- free-standing (111) slab of polar orthorhombic (Pca21) HfO₂ with 5 cation layers, polar axis along c, 3 H₂O adsorbed on each surface per 45 Å² cell: r²SCAN+rVV10 (remark: not checked against measurements) mean bond length of O bound to 3 cations (at the polarization's negative face) 2.10 Å, mean Bader charge of O bound to 3 cations (at the polarization's negative face) -1.31 e, mean bond length of O bound to 4 cations (at the polarization's negative face) 2.18 Å, mean Bader charge of O bound to 4 cations (at the polarization's negative face) -1.34 e, mean bond length of OH bound to 1 cation (at the polarization's negative face) 2.08 Å, mean Bader charge of OH bound to 1 cation (at the polarization's negative face) -0.68 e
- slab model of the monoclinic ZrO₂ (011) surface (P21/c, free-standing, 8 cation layers), 38 Å² surface cell with 3 O chemisorbed on each side of the slab in a peroxide configuration: r²SCAN+rVV10 (remark: not checked against measurements) mean bond length of O bound to 3 cations (at the surface) 2.13 Å, mean Bader charge of O bound to 3 cations (at the surface) -1.30 e, mean bond length of peroxide O bound to 2 cations (at the surface) 2.19 Å, mean Bader charge of peroxide O bound to 2 cations (at the surface) -0.65 e, mean bond length of peroxide O bound to 3 cations (at the surface) 2.19 Å, mean Bader charge of peroxide O bound to 3 cations (at the surface) -0.73 e